Calculated properties

formula  space group  case  theory  remark  specific surface energy [J m⁻²]
ZnSnO3  C2/m  (100) surface, 19.0 Å film  DFT-PBEsol  doubtful: it includes the strain energy of another functional's geometry  0.8